Calculated properties

DD-r²SCAN + one-dimensional multiphonon theory with HSE06 coupling gives B on Si's site next to Mg on Si's site in 4H-SiC (space group P63mc) (on the quasi-cubic site of Si and the quasi-cubic site of Si, net spin 1 μB at charge -2 and 0 μB at charge -3, in a metastable form at charge -3) (remark: the pair isn't bound at some charges; such values missed their lab check badly, and real capture can be far faster) an electron-capture cross section of the -2 charge state at 300 K, direct multiphonon process of 2.7e-21 cm².